DFT results

formula  space group  system  functional  remark  result
La2Zn7Ga  P-4m2  neutral missing Zn atom (VZn) (site 5 of 5), 30-atom supercell, referenced to the pure elements  DFT (LDA)  -  defect formation energy 1.4 eV
Y3Cu2Al  P4/mmm  -  SevenNet-0 (machine-learned potential)  without LO-TO splitting  top optical phonon 205 cm-1
Ti9VSi6  P312  neutral Ti vacancy (site 3 of 4), 32-atom cell  HSE12s  -  density of states within about 0.4 eV of the Fermi level 0.452 states/eV per atom
K3Na2I5  Immm  (010) surface, 13.7 Å film  HISS  -  electron affinity 1.5 eV
Ta2Te3  -  neutral missing Ta atom (VTa) (11-fold site) in a sheet, 30 atoms per supercell  DFT-PBEsol  doubtful  work function 4.5 eV
LuCuAs2 (100)  P4/nmm  film 5.7 angstroms in thickness  DFT-PBEsol  -  density of states within about 0.2 eV of the Fermi level 0.504 states/eV per atom
Sr2Zn3Al4Si  P-4m2  -  HISS  -  density of states within about 0.4 eV of the Fermi level 0.265 states/eV per atom
FeCoNi2 (11-20)  P-3m1  film 6.2 angstroms in thickness  DFT-PBEsol  -  work function 4.5 eV
VMoP2  P-3m1  -  PBEsol+DMFT  -  largest lasting moment of a d shell in the paramagnet 0.148 μB; largest instantaneous moment of a d shell 1.843 μB; mass enhancement of the quasiparticles 1.192
Cd2ZnS2Se  P3m1  neutral F interstitial, 24-atom cell, from the pure elements  SevenNet-l3i5 (machine-learned potential)  -  defect formation energy -2.2 eV
V9Mo  C2/m  -  DFT-PBEsol  -  density of states within about 0.4 eV of the Fermi level 1.459 states/eV per atom
Sr2Ga2TaNbO10  P-1  -  DFT-r2SCAN  -  onset of strong absorption (10 per μm) 4.454 eV; reflectance at 589 nm 12.47 %; refractive index at 589 nm 2.092; extinction coefficient at 589 nm 0.000; refractive index at 193 nm 1.789; extinction coefficient at 193 nm 1.053
CrAl12 (001)  Im-3  film 11.2 angstroms in thickness  DFT (LDA)  -  work function 4.0 eV
Mo3VSe8  Pmm2  neutral missing Mo atom (Va_{Mo}) (site 3 of 3), 24 atoms per supercell  rMS-RPBEl  -  density of states within about 0.4 eV of the Fermi level 0.618 states/eV per atom
CuTi2Sb3  P-4m2  As-for-Sb substitution (AsSb) (5-fold site), 1 in every 12 substituted  DFT-PBEsol  -  density of states within about 0.4 eV of the Fermi level 0.693 states/eV per atom
HfZrCoSi2  I-4m2  -  DFT-PBEsol  doubtful: it relaxed to a cell whose proportions differ from the given one's by over 8%  bulk modulus 149 GPa
Ca3STe2  P-3m1  neutral Ca interstitial (Ca_{i}), 24-atom supercell, referenced to the pure elements  DFT-r2SCAN  -  defect formation energy 3.5 eV
V3Co7  C2/m  (100) surface, 12.4 Å film  DFT (LDA)  doubtful  work function 3.8 eV
TaNb3P4  P1  -  DFT-r2SCAN  -  lattice constant a 4.716 Å; lattice constant b 6.190 Å; lattice constant c 9.432 Å
CoAgAl2 (11-20)  P-3m1  film 8.5 angstroms in thickness  DFT-HSE06  -  density of states within about 0.2 eV of the Fermi level 0.255 states/eV per atom; spin polarisation near the Fermi level 10.94 %; largest spin moment on one atom 1.769 μB
Sc6ZnSe5  C2/m  (010) surface, 17.2 Å film  HISS  doubtful: it includes the strain energy of another functional's geometry  surface energy 0.9 J/m2
AuAlS2 (11-20)  R-3m  film 12.3 angstroms in thickness  optB88-vdW  -  ionization energy 6.2 eV
K5AuI4  I4/mmm  (100) surface, 9.8 Å film  DFT-HSE06  -  theoretical smallest direct gap 3.384 eV
TaNb2VN4  Pmm2  Pb-for-Ta substitution (Pb_{Ta}), 1 in every 4 substituted  rSCAN  -  theoretical gap between filled and empty levels 0.000 eV